Computed values

[DFT-PBEsol] trigonal Al₆NP₄As (space group P3m1, No. 156): lowest optical phonon at the zone centre (negative if imaginary) = 54.24 cm⁻¹
[PET-OMAD-S (machine-learned potential)] monoclinic MoRh₂Al₅ (space group Cm, No. 8): lowest optical phonon at the zone centre (negative if imaginary) = 71.95 cm⁻¹
[PET-MAD-S 1.6 (machine-learned potential)] hexagonal NaGeP (space group P6₃mc, No. 186): lowest optical phonon at the zone centre (negative if imaginary) = 52.32 cm⁻¹
[PET-OMat-S (machine-learned potential)] Mg2ScAl (space group I4/mmm): lowest optical phonon at the zone centre (negative if imaginary) = 144.7 cm⁻¹
[DFT-PBEsol] rhombohedral YGaN₂ (space group R-3m, No. 166): lowest optical phonon at the zone centre (negative if imaginary) = 91.54 cm⁻¹
[DFT-PBEsol] trigonal Cu₂GaScO₄ (space group P-3m1, No. 164): lowest optical phonon at the zone centre (negative if imaginary) = 42.97 cm⁻¹, mean electronic relative permittivity = 6.064, long-wavelength refractive index (mean over directions) = 2.462
[SevenNet-l3i5 (machine-learned potential)] tetragonal MnPt₂PdCo₂ (space group P4mm, No. 99): lowest optical phonon at the zone centre (negative if imaginary) = 58.30 cm⁻¹
[MACE-MPA-0 (machine-learned potential)] orthorhombic AgMnTiSe₄ (space group Imma, No. 74): lowest optical phonon at the zone centre (negative if imaginary) = 34.79 cm⁻¹
[PET-OMat-S (machine-learned potential)] monoclinic RuCu₁₁ (space group C2/m, No. 12): lowest optical phonon at the zone centre (negative if imaginary) = 103.1 cm⁻¹
[DFT-PBEsol] monoclinic Pb₉Sb₈S₂₁ (space group C2/c, No. 15), +3.38% shear, axes [100] and [010]: lowest optical phonon at the zone centre (negative if imaginary) = 11.24 cm⁻¹
[HSE06+D3(BJ)] monoclinic C₁₆H₆Cl₂N₄ (space group P2₁/c, No. 14), at 2 gigapascals: lowest optical phonon at the zone centre (negative if imaginary) = 23.66 cm⁻¹
[PET-OMat-S (machine-learned potential)] tetragonal Fe₆GaTl (space group P4/mmm, No. 123): lowest optical phonon at the zone centre (negative if imaginary) = 93.52 cm⁻¹
[MACE-MPA-0 (machine-learned potential)] trigonal Ba₃ScSn₂O₉ (space group P-3m1, No. 164): lowest optical phonon at the zone centre (negative if imaginary) = 80.69 cm⁻¹
[PET-OMat-S (machine-learned potential)] Ce4Pt3Au (space group Pmm2): lowest optical phonon at the zone centre (negative if imaginary) = 35.65 cm⁻¹
[DFT-PBEsol] rhombohedral ordered HgS₀.₅Te₀.₅ (space group R3m, No. 160): lowest optical phonon at the zone centre (negative if imaginary) = 19.39 cm⁻¹
[DFT-r2SCAN] monoclinic Tl₂BaCd₂Se₄ (space group C2/m, No. 12): lowest optical phonon at the zone centre (negative if imaginary) = 13.33 cm⁻¹